Computed values

In the lab, PbS (Fm-3m) shows a work function of 4.8 eV. We ran rSCAN on a (110)-oriented surface of galena (lead monosulfide) [Fm-3m, #225] (film thickness 6.4 Å) and found that its work function is 4.44 eV.